Calculated properties

When an O atom (bonded to 1 Ga and 3 Zn; 2.86 Å from the defect) at interstitial H (charge +1; as a hydroxyl; nearest metals Ga at 2.5 Å, Zn at 2.6 Å, Zn at 2.9 Å, Zn at 2.9 Å and Zn at 3.0 Å) in a-GaZnO (Ga:Zn = 1:5) is calculated with LAK on r2SCAN geometries (remark: such values missed their lab check; a learned potential made the glass), the C_Q(¹⁷O) is 1.69 MHz.

When atomic O on the Ru(10-15) stepped surface (least tightly bound of 15 adsorbed O per cell (14.8 per nm²), on its energetically most favorable site, with the others kept on the surface) is calculated with rev-vdW-DF2, the maximum host displacement Δr_max due to all O atoms in the cell is 0.29 angstrom and the lattice distortion energy of the host per cell, induced by all O atoms together is 2.30 eV.

We ran PBE0-D3(BJ)/SMD//B3LYP-D4 on the aqueous cleavage of the Si-O bond of Si(OH)2F-OSiH3 (a cluster model of SiO2) by HF2⁻ (4 further explicit waters, etchant at 1 mol/L, associative path) (remark: this method missed its lab check) and found that its Gibbs free energy of association of the separated reactants into the reactant complex at 25 °C is 3.9 kJ mol⁻¹, its Gibbs free energy of the first transition state (Si-F bond formation) relative to the separated reactants at 25 °C is 27.2 kJ mol⁻¹, its G_rel of the 1st intermediate (adduct, T = 25 °C, referenced to separated reactants) is 7.0 kJ mol⁻¹, its Gibbs free energy of the second intermediate (adduct) relative to the separated reactants at 25 °C is 32.9 kJ mol⁻¹, its ΔG(TS3, Si–O cleavage) vs. separated reactants at 25 °C is 35.3 kJ mol⁻¹ and its ΔG(separated reactants → product complex) at 25 °C is -3.4 kJ mol⁻¹.

When gaseous Ru(C4H6)(CO)2 (name: (butadiene)dicarbonylruthenium) is calculated with binary-encounter-Bethe (BEB) theory on G0W0 levels//ωB97X-D3(BJ) (remark: not checked against measurements), the total EI cross section (10 eV) is 0.723 Å², the total EI cross section (12 eV) is 1.97 Å², the total EI cross section (15 eV) is 4.15 Å², the total EI cross section (20 eV) is 8.87 Å², the total EI cross section (30 eV) is 15.9 Å² and the total EI cross section (50 eV) is 21.6 Å².

When an ordered monolayer of the amine C8H19N (R-NH2 → RNH2*, R = octyl) on rutile SnO₂, clean (110) surface (molecules packed at 4.66 per nm², 2 to a cell) is calculated with r2SCAN+rVV10 on rev-vdW-DF2 geometries (remark: this kind of calculation missed its lab check; sensitive to the slab's thickness; such changes were mostly too negative; not every molecule is bonded to the surface), the work function shift ΔΦ on coating (vacuum-level step, excluding band bending) is -2.14 eV.

We ran r2SCAN+rVV10//rev-vdW-DF2 on Ir(100) with adsorbed CHCO (remark: the same calculation in rev-vdW-DF2 missed its lab check) and found that its ΔE_f (vs. CH₄(g), H₂O(g), H₂(g)) is 2.20 eV.

When B on Si's site next to interstitial H in HfSiO4 (space group I41/amd) (charge +1, spin 1/2, about C1 symmetry, nucleus: O with 1 B at 1.55 Å and 2 Hf at 2.33 to 2.46 Å, with the most spin) is calculated with DFT-HSE06, the isotropic ¹⁷O hyperfine constant A_iso is -55.4 MHz, the ¹⁷O dipolar hyperfine coupling T (A∥ = a_iso + 2T) is -127 MHz, the quadrupolar coupling constant χ of oxygen-17 is -13.1 MHz, the quadrupole asymmetry parameter is 0.56, the Voronoi spin population of the atom is 0.843 electrons and the integrated s spin density inside the atomic PAW sphere is 0.013 electrons.

We ran PBE0-D3(BJ) on r2SCAN+rVV10 geometries on the reaction Ga-O + H2O → Ga-OH + H-O of one molecule with one Ga-O bond in amorphous InGaZnO4 (at one 1.84 Å bond picked for a low transition state and for a low product, with the attacked Ga bonded to 4 O, and the leaving O to 2 Ga and 1 Zn at angles of 111° and 123° to the bond) (remark: a learned potential made the glass) and found that its computed HOMO–LUMO gap at Γ of the initial molecule-free cell is 3.34 eV.

When a threefold-coordinated C atom (Si_3≡C•) near the interface of SiO₂ on polar 4H-SiC faces (0.8 Å into the 4H-SiC from interface 2, the C face, (000-1), of 4H-SiC against SiO2, total charge 0, reaction: C-H → bare C + H on a nearby anion) is calculated with RPBE + transition-state theory with a kT/h prefactor (remark: one path at one site in one model; the same calculation in HSE06 missed its lab check), the log10 of the forward rate constant (s⁻¹) from the ZPE-corrected barrier at 125 °C is -18.5 and the log10 of the forward rate constant (s⁻¹) from the ZPE-corrected barrier at 400 °C is -5.5.

We ran PBEsol on rescaled r2SCAN geometries on (111) cleavage through a layer of interstitial H in cubic CoSi₂ (space group Fm-3m, No. 225) (fluorite prototype, 2.05 H/nm² or 1 per 4 primitive cells in the plane, uncharged cell, cleavage between planes with d = 1.53 Å, Si outermost on both fracture surfaces) (remark: not checked against measurements; the guest affects this cut only indirectly) and found that its rigid ΔW_sep per H atom (doped minus pure crystal) is -0.12 eV, its σ_max of the rigid traction–separation curve (estimated at the r²SCAN peak position) is 29.0 GPa and its relative change in peak traction compared with the pure crystal, estimated at the r2SCAN peak opening is -0.5 %.

When the breaking of the silicon-silicon bond in SiF₃-SiH₂F (a molecular model of silicon) by the F⁻ ion in water (3 additional explicit H₂O, etchant at 1 mol L⁻¹, alternative pathway (associative) rather than the lowest found) is calculated with ωB97M-V/SMD//B3LYP-D4 (remark: this method missed its lab check; rough, as a constrained structure stands in for a saddle), the ΔG‡ at 25 °C (maximum rise in G from the reactants or any prior minimum) is 78.3 kJ mol⁻¹.

When the reaction Ti(CH3)2Cp2(g) + 16 H2(g) → Ti(s) + 12 CH4(g) is calculated with rev-vdW-DF2 (remark: this method missed its lab check, putting depositions too far uphill), the reaction energy without zero-point or thermal corrections is -11.45 eV, the free energy change of the reaction at 200 °C, 1 bar of each gas is -6.86 eV, the free energy change of the reaction at 300 °C, 1 bar of each gas is -6.40 eV and the free energy change of the reaction at 400 °C, 1 bar of each gas is -5.89 eV.

We ran DFT-r2SCAN on a freestanding 1.89 nm (001) film of tetragonal Pt₂Si (space group I4/mmm, No. 139) (13 atomic layers, Si-terminated on both sides, T = 300 K, transport along [010]) (remark: not checked against measurements) and found that its ballistic conductance per unit width at E − E_F = -0.2 eV is 10.4 G₀/nm, its ballistic conductance per unit width at E − E_F = -0.1 eV is 9.89 G₀/nm, its ballistic conductance per unit width at E − E_F = +0.1 eV is 10.1 G₀/nm and its ballistic conductance per unit width at E − E_F = +0.2 eV is 9.82 G₀/nm.

When an extra Mo atom in amorphous Al3O3N (charge 0, mean over cells) is calculated with DFT-r2SCAN (remark: not checked against measurements; a learned potential made the glass; an electronic state is unsure), the migration barrier over 10 Å from the lowest-energy site is 3.57 eV.

When monoclinic (P21/c) Hf0.5Zr0.5O2 with Li on 6.25% of the cation sites and compensating vacancies on 4.69% of the O sites (stress-free, one quasi-random Hf15Zr15Li2O61 cell) is calculated with DFT-HSE06 (remark: not checked against measurements), the computed band gap (counting any defect levels) is 5.37 eV.

We ran rev-vdW-DF2 on HfF₂ on the mixed hafnium/nitrogen-terminated HfN (100) surface and found that its q_ads (Bader) is -0.36 e, its change in work function due to adsorption of one adsorbate per 1.03 nm² is 0.14 eV and its highest harmonic vibrational frequency of the adsorbate is 457 cm-1.